Calculated properties

| formula | symmetry | functional | ΔHf [eV atom⁻¹] |
|---|---|---|---|
| CdIn₃Sb₃Te | R3m, no. 160 | r²SCAN+rVV10 | -0.24 |
| silver orthosilicate | P4₂/n, no. 86 | r2SCAN | -1.11 |
| Ba₂HfO₄ | I4/mmm, no. 139 | r²SCAN0 | -3.46 |
| PdSrTl₂ | Cmcm, no. 63 | r2SCAN | -0.49 |
| B₂CrMn | Amm2, no. 38 | PBEsol | -0.53 |
| DyVO4 | I41/amd | r²SCAN+rVV10 | -3.36 |
| In₆O₁₃Ti₂ | R3̄, no. 148 | r2SCAN | -2.19 |
| As₂Te₄Zr₅ | R3̄m, no. 166 | r2SCAN | -1.15 |
| carbon subsulfide | Cmce, no. 64 | optB86b-vdW | 0.65 |
| Cu2B2SeS3 | C2 | r2SCAN | -0.37 |
| LuMoO4 | P-1 | r²SCAN0 | -2.81 |
| Ho₃O₆V | R3̄, no. 148 | r²SCAN+U | -3.66 |
| LiSrP | P63/mmc | r2SCAN | -1.15 |
| perovskite-type BPrRh₃ | - | r2SCAN | -0.71 |
| BaMg4Ag | Pmma | r2SCAN | -0.12 |
| Bi₂Ge₂Hg | I4/mmm, no. 139 | r²SCAN+rVV10 | 0.27 |
| AgGe₂Te₃ | C2/m, no. 12 | r²SCAN+rVV10 | -0.01 |
| Dy3GaTe2 | Immm | r2SCAN | -1.32 |
| iron cobaltite | Imma, no. 74 | r²SCAN+U | -1.43 |
| AlSc₂Si | Amm2, no. 38 | r2SCAN | -0.66 |
| ZnAl2GeN4 | Pmn21 | r2SCAN | -0.98 |
| cesium titanium(IV) iodide | Fm3̄m, no. 225 | r²SCAN+rVV10 | -1.33 |
| Ca₂MoO₆Ta | P2₁/m, no. 11 | r²SCAN+U | -3.08 |
| AsBa₂K | P3̄m1, no. 164 | r2SCAN | -0.82 |
| CdO₃Zn₂ | Cmc2₁, no. 36 | r2SCAN | -1.49 |
| As₂BaO₈Zn₂ | P2₁/c, no. 14 | r2SCAN | -1.89 |
| O₆PrSbSr₂ | P2₁/c, no. 14 | r2SCAN | -2.83 |
| B₂Ru₂Th | Fddd, no. 70 | r2SCAN | -0.64 |
| Mg₂O₄Pt | Imma, no. 74 | r²SCAN+rVV10 | -2.05 |
| RbPrTe4 | P4/nbm | r²SCAN+rVV10 | -1.15 |
| BaNi10P6 | Cmce | r2SCAN | -0.68 |
| IrSbSe₄ | C2/m, no. 12 | r²SCAN+rVV10 | -0.36 |